DFT results

## CdSb4S4 [P-3m1]
r2SCAN+D4 results
magnetic moment per atom: 0.00 μB/atom

## Ag2HgGeTe4 [I-42m]
r2SCAN+D4 results
density: 6.52 g/cc
energy above the convex hull of competing phases: 3 meV per atom
electronic density of states at the Fermi level N(E_F): 0.01 per eV per atom

## ordered Mg0.75Hg0.25O [Pmn2_1]
r2SCAN results
bulk modulus B: 117 GPa

## Tl2RaGeTe4 [P-421c], (110) surface
r2SCAN results
IP: 4.47 eV

## Cu2CdMnIn2O6 [Pm]
r2SCAN+U results
magnetic moment per atom: 0.00 μB/atom

## calcium zinc iridium oxide (Ca2ZnIrO6) [P2_1/c]
HSE06 results
theoretical VBM–CBM gap: 1.77 eV

## iron copper germanide (Fe2CuGe) [P4/mmm]
r2SCAN results
remark: the magnetic order is undecided
magnetic moment per atom: 1.30 μB/atom

## Ti6Mn6Fe3Ga2Si [C2/m]
r2SCAN results
largest local moment: 2.91 Bohr magnetons
μ_0M_s: 0.65 T
magnitude of the spin polarisation of the Fermi-level density of states: 15 %